{"formula": "MnFeCo3Pd3", "sg": "R-3m", "xc": "PET-OMat-S (machine-learned potential)", "isotropic shear modulus μ (Hill approximation) [GPa]": 70.98, "Hill-averaged Young's modulus [GPa]": 185.5, "C11 [GPa]": 279.2, "C12 [GPa]": 116.7, "C13 [GPa]": 85.36, "C33 [GPa]": 307.8}
{"formula": "Hf4PtCd", "sg": "C2/m", "xc": "DFT (PBEsol)", "ΔE_f [eV/atom]": -0.40}